## CsMgI3 (space group P63/mmc), S substituting for I, 1 in 18
r2SCAN results
lattice constant a: 8.298 Å
lattice constant c: 6.998 Å
mean distance from the doped site to its 2 nearest neighbours: 2.478 Å
change in volume per atom: -0.964 %

## RhCo (space group P3̄m1), (101̄0) facet, 6.8-Å-thick slab
SOGGA results
density of states within about 0.2 eV of the Fermi level: 1.508 states/eV per atom
spin polarisation near the Fermi level: -27.30 %
largest spin moment on one atom: 1.834 μB

## TaW₂Mo, (010)-cut slab, thickness t ≈ 11 Å (ordered-cell indices), Ti substitution at the outermost Mo sites
LDA results
density of states within about 0.2 eV of the Fermi level: 0.782 states/eV per atom

## LiH2N (space group C2/c), sheet, 2 layers
rVV10 results
ionization energy: 4.5 eV

## RhPt₂ (space group I4/mmm), neutral H interstitial, 27-site supercell
HSE06 results
density of states within about 0.4 eV of the Fermi level: 1.141 states/eV per atom

## V₃Si₅Ge (space group C2)
PBEsol results
density of states within about 0.4 eV of the Fermi level: 0.480 states/eV per atom
energy of mixing from VSi2 and VGe2 in the P6422 structure: 15.14 meV/atom

## silica (space group Cc), Br substituting for O (site 2 of 4), on 1 of 24 sublattice sites
revPBE0 results
theoretical widest gap near the Fermi level: 3.649 eV
theoretical gap between filled and empty levels: 3.266 eV
net spin moment of the cell: 1 μB
largest spin moment on one atom: 0.284 μB
measured: undoped SiO2 (phase not stated): band gap 8.95 eV

## In₂GaAl₃As₆ (space group P3m1), neutral Al monovacancy (site 1 of 3), 36-site supercell
DD-RSH-CAM results
remark: doubtful
net spin moment of the cell: 1 μB

## PdNb₂S₄Se₂ (space group C2/m), freestanding sheet, 2-layer stack
r2SCAN+D3(BJ) results
cleavage energy: 0.5 J/m²

## Ta₃VCr₇Al (space group P3m1), neutral Ta monovacancy (next to 1 Al, 12 Cr and 3 Ta), 36-site supercell
HSE06 results
density of states within about 0.4 eV of the Fermi level: 0.603 states/eV per atom

## Sr₃IrN₃ (space group P6₃/m), C substituting for N, on 1 of 12 sublattice sites
HSE06 results
density of states within about 0.4 eV of the Fermi level: 0.249 states/eV per atom

## Rb2PbO3 (space group Pnma), Sn substituting for Pb, 1 in 4
r2SCAN+rVV10 results
theoretical widest gap near the Fermi level: 1.974 eV
theoretical gap between filled and empty levels: 1.974 eV

## HfZrSe₃Te (space group C2/m), neutral antisite Zr on the Hf sublattice, 36-site supercell
r2SCAN+D3(BJ)-ATM results
theoretical gap between filled and empty levels: 0.123 eV

## Ca₂Au₄AgAl₃ (space group C222), Hg substituting for Al (5-fold site), on 1 of 9 sublattice sites
r2SCAN+rVV10 results
substitution energy: 0.8 eV

## Ca6TiO8 (space group Fm-3m)
HSE06 results
theoretical widest gap near the Fermi level: 5.236 eV
theoretical gap between filled and empty levels: 5.236 eV

## MnRh₆Pt (space group Pmmm), neutral H interstitial, 32-site supercell
r2SCAN+rVV10 results
density of states within about 0.4 eV of the Fermi level: 1.234 states/eV per atom
spin polarisation near the Fermi level: -0.10 %
net spin moment of the cell: 0.837 μB
largest spin moment on one atom: 3.837 μB